First-principles data

PuSm<sub>2</sub>N<sub>4</sub> (#55)
functional: DFT (r2SCAN)
remark: 4f levels left out
formation energy relative to the convex hull: 0.0 meV per atom
ρ<sub>calc</sub>: 9.69 g/cc
M<sub>tot</sub> (excl. 4f): 0.00 μB per formula unit

ZrSe<sub>3</sub> (#63)
functional: r2SCAN+rVV10 shifted to the HSE06 gap
refractive index along the a axis at 589 nm: 4.03
refractive index n along [010] at λ = 589 nm: 3.18
refractive index along the c axis at 589 nm: 3.56